DFT results

Within r²SCAN+SOC, Pd8AgZn2 (Immm) is found to have a V/N of 15 Å³ per atom.
Ba3ScTi2O9 (barium scandium titanium oxide) (No. 164) was studied in DFT-PBEsol, where its V/N equals 13 Å³ per atom.
Within DFT-PBEsol, Y5Au4Al (P4/mmm) is found to have a V/N of 22 Å³ per atom.
Within DFT-PBEsol, Ge7C (No. 215) is found to have a V/N of 20 Å³ per atom.
Within DFT-HSE06, V6CrMo3Al2 (I4mm) is found to have a V/N of 14 Å³ per atom.
Within DFT-r2SCAN, intermetallic Ta3NbPt12 (No. 42) is found to have a V/N of 16 Å³ per atom.
AlGa3S4I4 (No. 8) was studied in r²SCAN+D3(BJ), where its V/N equals 30 Å³ per atom.
Within DFT-r2SCAN, LuFe2Si2 (lutetium iron silicide) (No. 139) is found to have a V/N of 14 Å³ per atom.
Within r²SCAN+D3(BJ)-ATM, Zr8N3O2 (C2/m) is found to have a V/N of 15 Å³ per atom.
Within DFT-PBEsol, ZrCoCu2 (I4/mmm) is found to have a V/N of 13 Å³ per atom.
Within DFT-r2SCAN, Ca2Ni (Pnma) is found to have a V/N of 29 Å³ per atom.
Within DFT-PBEsol, GaAl2N3 (gallium aluminum nitride) (No. 12) is found to have a V/N of 9 Å³ per atom.